Calculated properties

According to LDA, Zr4VCN4 (P1, #1) has a density of states within about 0.4 eV of the Fermi level of 0.401 states/eV per atom. At the r2SCAN+SOC level, a substitutional indium impurity at the aluminum site (site 2 of 3) in Ti4TaAl5 (P4/mmm, #123) (1 out of 20) shows a density of states within about 0.4 eV of the Fermi level of 0.728 states/eV per atom. According to r2SCAN+SOC, a substitutional antimony impurity at the germanium site (site 1 of 5) in Sn3Si5C3Ge5 (Pm, #6) (1 out of 10) has a density of states within about 0.4 eV of the Fermi level of 0.129 states/eV per atom. According to HISS, YSc6Se7S (P-4m2, #115) (dopant pair: middle) has a density of states within about 0.4 eV of the Fermi level of 0.386 states/eV per atom. According to TM, TiCoSi (C2/m, #12) has a density of states within about 0.4 eV of the Fermi level of 0.677 states/eV per atom. According to r2SCAN+SOC, Ga substituting for Si (3-fold site) in CeCoSi2 (Cmcm) (1 in 16) has a density of states within about 0.4 eV of the Fermi level of 1.263 states/eV per atom. According to HSE06, P substituting for C (site 3 of 4) in Hf2Ti3Nb3C4 (P3m1) (1 in 16) has a density of states within about 0.4 eV of the Fermi level of 0.499 states/eV per atom. At the r²SCAN level, a substitutional tin impurity at the vanadium site in A15 V3Ge (1 out of 24) shows a density of states within about 0.4 eV of the Fermi level of 0.892 states/eV per atom.